Compound  Symmetry  Functional  Principal EFG component V_zz at the Na site [×10²¹ V/m²]  Na-site field-gradient asymmetry parameter  Size of the Na NMR quadrupolar coupling C_Q [MHz]  Na NQR frequency ν_NQR (highest line) [MHz]  Principal EFG component V_zz at the Ca site [×10²¹ V/m²]  Ca-site field-gradient asymmetry parameter
NpCaNa₂Br₈  P2/m  r2SCAN+U  0.75  0.13  1.88  0.945  -3.84  0.34